Computed values

## MoAs₂ (C2/m, monoclinic), +4.5% strain along [001], no Poisson relaxation
hybrid DFT (HSE06) results
electronic density of states near the Fermi level (within about 0.2 eV): 0.120 states/eV per atom
strain energy per atom: 29.30 meV/atom
uniaxial stress (tension positive): 12.27 GPa

## Al₃CoTa₂ (R-3m, rhombohedral), external pressure of 10 GPa
BEEF-vdW results
electronic density of states near the Fermi level (within about 0.2 eV): 0.773 states/eV per atom

## ordered Hf₁.₅Zr₀.₅Rh (P4/mmm, tetragonal)
DFT (LDA) results
electronic density of states near the Fermi level (within about 0.2 eV): 0.778 states/eV per atom

## Mo₄W₃Ta (Pmm2, orthorhombic)
r2SCAN+D3(BJ)-ATM results
electronic density of states near the Fermi level (within about 0.2 eV): 0.440 states/eV per atom

## TiW₂Ta₃ (P4/mmm, tetragonal)
DFT (LDA) results
electronic density of states near the Fermi level (within about 0.2 eV): 1.165 states/eV per atom

## TiWCN (Pmn21)
HSEsol results
electronic density of states near the Fermi level (within about 0.2 eV): 0.620 states/eV per atom

## Zr₂HfSe₃Te₃ (Cm, monoclinic)
rVV10 results
electronic density of states near the Fermi level (within about 0.2 eV): 0.222 states/eV per atom
polycrystalline shear modulus in the Voigt-Reuss-Hill approximation: 18.82 GPa
Hill Young's modulus EH: 46.51 GPa
Poisson's ratio νH in the Hill approximation: 0.235

## NiFe₅ (P4/mmm, tetragonal), -3% [001] uniaxial strain
hybrid DFT (HSE06) results
remark: not the ground state
electronic density of states near the Fermi level (within about 0.2 eV): 0.371 states/eV per atom
degree of spin polarisation around EF: -41.82 %
maximum site-projected spin moment: 3.277 Bohr magnetons
strain energy per atom: 0.795 meV/atom
uniaxial stress (tension positive): -0.568 GPa

## NbHf₃C₄ (Pm-3m, cubic)
MS-PBEl results
electronic density of states near the Fermi level (within about 0.2 eV): 0.189 states/eV per atom

## MoW₂Ta (Imm2, orthorhombic)
DFT (PBEsol) results
electronic density of states near the Fermi level (within about 0.2 eV): 0.379 states/eV per atom
avg. Fermi velocity vF: 7.956 10⁵ m/s
polycrystalline shear modulus in the Voigt-Reuss-Hill approximation: 128.2 GPa
Hill Young's modulus EH: 334.2 GPa
Poisson's ratio νH in the Hill approximation: 0.303
longitudinal acoustic velocity (polycrystalline average): 5.213 km/s

## PdV₂ (P4/nmm, tetragonal), external pressure of 2 GPa
DFT (r2SCAN) results
electronic density of states near the Fermi level (within about 0.2 eV): 0.860 states/eV per atom

## Al₅AuLa (P4/mmm, tetragonal)
DFT (r2SCAN) results
electronic density of states near the Fermi level (within about 0.2 eV): 0.273 states/eV per atom

## AgCsAsCl₆ (C2, monoclinic), +1% strain along [001], no Poisson relaxation
DFT (r2SCAN) results
remark: doubtful: the average over energy may be far from the value at the Fermi level itself, and can even change the other way
electronic density of states near the Fermi level (within about 0.2 eV): 0.582 states/eV per atom

## Na2PdO2 (R-3m)
vdW-DF-cx results
electronic density of states near the Fermi level (within about 0.2 eV): 0.584 states/eV per atom

## MoZrS₄ (R3m, rhombohedral)
rVV10 results
electronic density of states near the Fermi level (within about 0.2 eV): 0.339 states/eV per atom
polycrystalline shear modulus in the Voigt-Reuss-Hill approximation: 23.72 GPa
Hill Young's modulus EH: 61.39 GPa
elastic constant C11: 151.4 GPa
elastic constant C12: 66.34 GPa
elastic constant C13: 12.16 GPa

## NbWS₂Se₂ (P-6m2, hexagonal)
HSE06+D3(BJ) results
electronic density of states near the Fermi level (within about 0.2 eV): 0.339 states/eV per atom